First-principles data

When Sr on Hf's site next to interstitial H in monoclinic HfO2 (space group P21/c) (net spin 1 μB at charge +2 and 0 μB at charge +1, in a metastable form at charge +1) is calculated with HISS (remark: such values missed their lab check), the vertical emission energy for recombination of a conduction band electron with the defect in charge state +2 is 4.20 eV.
We ran DD-r2SCAN on a H interstitial defect adjacent to substitutional Sn in silicon (total spin moment of 0 μB in the +1 charge state and 1 μB in the 0 charge state, with a metastable structure in the 0 charge state) (remark: one charge is never the lowest (negative U); such values missed their lab check) and found that its vertical emission energy for recombination of a conduction band electron with the defect in charge state +1 is 0.08 eV, its E$_{abs}$ for electron photoemission to the conduction band from q = 0 (vertical) is 0.20 eV, its E$_{em}$^vert (h⁺ capture, initial q = 0) is 0.95 eV and its vertical photoionization energy for hole emission from charge state +1 is 1.06 eV.
We ran HSE06 on an Ag interstitial defect in β-silicon nitride (spin state with total moment 0 μB for defect charge +1 and 1 μB for defect charge 0) (remark: such energies were too low in their lab check) and found that its vertical emission energy for recombination of a conduction band electron with the defect in charge state +1 is 0.46 eV, its E$_{abs}$ for electron photoemission to the conduction band from q = 0 (vertical) is 2.14 eV, its E$_{em}$^vert (h⁺ capture, initial q = 0) is 3.62 eV and its vertical photoionization energy for hole emission from charge state +1 is 5.31 eV.
When a Fe interstitial defect in 4H-silicon carbide (total spin moment of 2 μB in the +2 charge state and 3 μB in the +1 charge state, with a metastable structure in the +2 charge state) is calculated with HISS (remark: a lower electronic state was found; such values missed their lab check), the vertical emission energy for recombination of a conduction band electron with the defect in charge state +2 is 2.72 eV, the E$_{abs}$ for electron photoemission to the conduction band from q = +1 (vertical) is 3.65 eV and the vertical photoionization energy for hole emission from charge state +2 is 0.96 eV.